With r²SCAN+SOC, we obtain for LaAgZnAs2 (#156) (remark: The undoped crystal's own electrons and holes change the coefficient by 10 μV/K or more up to 10¹⁸ per cm³ at 600 K and up to 10¹⁹ at 900 K, and the second set's often at heavier doping and lower temperature too. Those values hang on the gap, and on giving electrons and holes the same relaxation time. r2SCAN usually makes a gap too narrow. HSE06 gives these bands a gap of 0.71 eV) an undoped electrical conductivity over relaxation time at 300 K of 4.6e-05 ×10¹⁸ per Ω m s, an undoped electrical conductivity over relaxation time at 600 K of 0.024 ×10¹⁸ per Ω m s and an undoped electrical conductivity over relaxation time at 900 K of 0.30 ×10¹⁸ per Ω m s. Calculations on Au4Al (#198) with DFT (r2SCAN) yield a plasma frequency of 3.7 eV, an rms electron speed at EF of 0.52 ×10⁶ m/s, an electronic density of states N(EF) for both spin directions of 0.34 per eV per atom, a dimensionless electron–phonon coupling (EPC) strength λ of 0.64, an electron–phonon transport coupling constant λtr of 0.66 and an energy below which phonons contribute 50% of the transport coupling constant λtr of 6.1 meV. With r²SCAN+SOC, we obtain for holes in Lu2CCl2 (R-3m) (remark: The undoped crystal's own electrons and holes change the coefficient by 10 μV/K or more up to 10¹⁹ per cm³ at 900 K, and the second set's often at heavier doping and lower temperature too. Those values hang on the gap, and on giving electrons and holes the same relaxation time. r2SCAN usually makes a gap too narrow. HSE06 gives these bands a gap of 1.68 eV) a 900 K Seebeck coefficient when doped to 1e+18 carriers per cubic centimeter of 226 μV K⁻¹, a 900 K Seebeck coefficient when doped to 1e+19 carriers per cubic centimeter of 638 μV K⁻¹, a 900 K Seebeck coefficient when doped to 1e+20 carriers per cubic centimeter of 452 μV K⁻¹ and a 900 K Seebeck coefficient when doped to 1e+21 carriers per cubic centimeter of 254 μV K⁻¹. With DFT (r2SCAN), we obtain for SnTaF7 (P21/m) a volume of 13.7 Å3/atom. With r²SCAN+U, we obtain for NaHoNiWO6 (P21) an isochoric specific heat capacity (298 K) of 0.367 kJ/(kg K). With DFT (r2SCAN), we obtain for Cu2MnGaSe4 (#82) (at 300 K) (remark: metallic, and in good metals electrons carry most of the heat; the lattice part leaves out scattering by electrons, so may be too high) a lattice thermal conductivity κL in the a direction of 7.7 W m-1 K-1, a κL along b of 7.7 W m-1 K-1 and a c-axis phonon thermal conductivity kph of 8.2 W m-1 K-1. With DFT (r2SCAN), we obtain for TiMnRhGe (F-43m) a F_vib(50 K) of 40 meV/atom, a F_vib(100 K) of 39 meV/atom, a F_vib(200 K) of 26 meV/atom, a F_vib(298 K) of 4 meV/atom, a F_vib(600 K) of -106 meV/atom and a F_vib(1000 K) of -311 meV/atom. With r²SCAN+SOC, we obtain for holes in CsOH (Pnma) a 300 K Seebeck coefficient when doped to 1e+18 carriers per cubic centimeter of 816 μV K⁻¹, a 300 K Seebeck coefficient when doped to 1e+19 carriers per cubic centimeter of 618 μV K⁻¹, a 300 K Seebeck coefficient when doped to 1e+20 carriers per cubic centimeter of 420 μV K⁻¹ and a 300 K Seebeck coefficient when doped to 1e+21 carriers per cubic centimeter of 229 μV K⁻¹. Calculations on AgScSeS (R3m) with DFT (r2SCAN) (remark: without LO-TO splitting) yield a top zone-centre optical mode of 344 cm⁻¹. Calculations on MnCoGe (Pnma) (at 300 K) with DFT (r2SCAN) yield a median heat-carrier MFP of 19 nm, a median velocity of the phonons responsible for heat conduction of 2.4 km/s and a median τph (heat carriers) of 7.4 ps. With r²SCAN+SOC, we obtain for Dy2CdGe2 (P4/mbm) (remark: The undoped crystal's own electrons and holes change the coefficient by 10 μV/K or more up to 10²¹ per cm³ at 300 K, up to 10²¹ at 600 K and up to 10²¹ at 900 K, and the second set's often at heavier doping and lower temperature too. Those values hang on the overlap, and on giving electrons and holes the same relaxation time. r2SCAN can close a real gap. In the DFT code and without spin-orbit coupling, HSE06 gives these bands no gap) a Seebeck coefficient α at 300 K without doping of 0 μV K⁻¹, a Seebeck coefficient α at 600 K without doping of 2 μV K⁻¹ and a Seebeck coefficient α at 900 K without doping of 6 μV K⁻¹. Calculations on HfZr2Se6 (#164) with r²SCAN+SOC (remark: The undoped crystal's own electrons and holes change the coefficient by 10 μV/K or more up to 10¹⁸ per cm³ at 600 K and up to 10¹⁹ at 900 K, and the second set's often at heavier doping and lower temperature too. Those values hang on the gap, and on giving electrons and holes the same relaxation time. r2SCAN usually makes a gap too narrow. HSE06 gives these bands a gap of 0.82 eV) yield an intrinsic electron or hole concentration at 300 K of 2e+15 per cm³, an intrinsic electron or hole concentration at 600 K of 8.4e+17 per cm³ and an intrinsic electron or hole concentration at 900 K of 8.4e+18 per cm³.